Simulation summary

| Formula | Symmetry | Case | Theory | Electron affinity [eV] |
|---|---|---|---|---|
| AuAlSe2 | P42/m | (211) surface, ending in Al over Se, from the bulk band edges | HSE06 | 3.22 |